According to rev-vdW-DF2, a bilayer of BiTeI (Te-Bi-I from the bottom) on BiTeI (I-Bi-Te from the bottom) in AcB BcA stacking (sites lettered from the bottom, anions in capitals) (remark: not checked against measurements; sensitive to the choice of valence shells) has an energy relative to AcB CaB stacking of 127.26 meV per unit cell and a distance from the top atomic plane of the lower layer to the bottom atomic plane of the upper layer of 3.994 Å.
At the LAK ΔSCF on r²SCAN geometries level, a hydroxyl's O at an O vacancy holding two H (charge +2) in amorphous InGaZnO_x (In/Ga/Zn molar ratio 2/1/2) (remark: a learned potential made the glass; some sites aren't minima in HSE06; some sites include a lasting rearrangement of the glass) shows a 1σ width of the O 1s core-level shift (CLS) distribution for 7 sites of 0.31 eV.